formula	system	functional	remark	bonded O–H distance [Å]	bonded O–Zr distance [Å]	oxygen–indium bond distance to the surface [Å]	height h above the top non-H atom of the adsorbate-free slab [Å]
a-InGaZnO4 with OH coverage of 6.9 nm⁻²	O atom (in Cl2HOZr; bonded to H and Zr, and to In of the surface) of the adsorbed product of the step O-ZrCl3* + H2O → O-ZrCl2(OH)* + HCl (earlier: ZrCl4 binds at O-H and loses Cl as HCl), at a coverage of 0.86/nm²	r²SCAN+rVV10	one small patch, and a learned potential made the glass; the surface is metastable, as it has a lower form; the product may have lower forms	0.96	2.14	2.19	0.3